Computed values

* otherwise H-covered Si(001)-2×1, reaction SiH3CH3(g) → SiH3* + CH3* (dissociative adsorption) at the two atoms of one dimer (bare Si and bare Si), 2.36 nm² cell: transition-state theory on HSE06-D3(BJ)//r²SCAN+rVV10 (remark: r2SCAN+rVV10 missed its lab check on barriers) log10(k/s⁻¹) from the adsorbed state at 800 °C 6.6, log10(k/s⁻¹) from the adsorbed state at 1000 °C 7.5